Computed values

monoclinic C2H6CsF2Ga (C2/c) was studied in r2SCAN+rVV10, where its shear modulus equals 5.2 GPa, its Young's modulus equals 13.5 GPa, its Poisson ratio equals 0.30, its density equals 2.88 g/cm³, its hydrostatic bulk modulus equals 10.5 GPa and its universal anisotropy index equals 1.9. Within r2SCAN, cubic Mg7Sb (Fm-3m) is found to have a volume of 22.6 Å³/atom. alpha-FeC2O4·2H2O was studied in r2SCAN+U+rVV10, where its mean electron effective mass equals 3.50 m_e. Within r2SCAN+rVV10 shifted to the HSE06 gap, monoclinic Na3Pm2BiSe6 (C2/m) (remark: 4f levels left out) is found to have an onset of direct absorption at 1 per μm of 3.35 eV, a theoretical onset above band gap of 0.33 eV, an onset of direct absorption at 10 per μm of 3.50 eV, a direct absorption at 589 nm of 0.00 per μm and an efficiency of an ideal solar cell 0.5 μm thick by direct absorption of 1.8 %.